DFT results

| Formula | Method | Remark | Result |
|---|---|---|---|
| bilayer NbSeS | r2SCAN+rVV10 | this method failed a lab check: work of separation | work of separation 0.392 J/m² |
| Si(100) grown on MgO(100) | r2SCAN+rVV10 | - | work of separation 0.66 J/m²; shortest distance across 1.73 Å; interface dipole 2.03 eV |
| BaMoO4(001) grown on TiCoSb(100) | r2SCAN+rVV10 | - | work of separation 1.53 J/m²; shortest distance across 2.06 Å; interface dipole -0.53 eV |
| Mg2Si(111) grown on Sb2Se3(100) | r2SCAN+rVV10 | - | work of separation 0.45 J/m²; shortest distance across 2.60 Å; interface dipole -0.77 eV |
| ZrTe2(0001) grown on Li2S(111) | r2SCAN+rVV10 | this method failed a lab check: work of separation | work of separation 0.33 J/m² |
| Cmcm InBr(010) on F-43m GaSb(110) | r2SCAN+rVV10 | - | work of separation 0.38 J/m²; shortest distance across 2.60 Å; interface dipole -0.57 eV |
| Ni(100) grown on NdBO3(101) | r2SCAN+rVV10 | this method failed a lab check: work of separation | work of separation 1.36 J/m² |
| FeAl3Si2(001) grown on NiCl2(0001) | r2SCAN+rVV10 | this method failed a lab check: work of separation | work of separation 0.36 J/m² |